Calculated properties

Formula; Symmetry; Method; Result
orthorhombic TiWO5; #31; PET-OMat-S (machine-learned potential); "modulus of rigidity (Hill average) 59.36 GPa; aggregate Young's modulus Y (VRH) 158.3 GPa; Hill-averaged Poisson ratio 0.333; longitudinal acoustic velocity (polycrystalline average) 6.602 km s⁻¹; transverse sound velocity vt of the polycrystalline aggregate 3.301 km s⁻¹; elastic Debye temperature θD 462.2 K"
cubic In3GaSb4; #215; MACE-MPA-0+D3(BJ) (machine-learned potential); "modulus of rigidity (Hill average) 18.77 GPa; aggregate Young's modulus Y (VRH) 49.73 GPa; elastic modulus C11 61.23 GPa; elastic modulus C12 40.26 GPa; elastic modulus C44 27.71 GPa; Hill-averaged Poisson ratio 0.325"